Compound; Space group; Theory; Result
monoclinic KVN₂; C2/c; r²SCAN+rVV10; "density 2.95 g/cm³; energy above competing phases 27 meV/atom; cohesive energy 4.82 eV/atom"
triclinic Ba₉Nb₇F₅₃; P1; r²SCAN; energy of formation -3.8 eV/atom
orthorhombic RaCoAl₄; Pmma; r²SCAN; "shear modulus 39 GPa; Young's modulus 96 GPa"
rhombohedral Rb₂Ni₉In₁₁; R3̄m; r²SCAN+rVV10; "shear modulus 31 GPa; Young's modulus 75 GPa"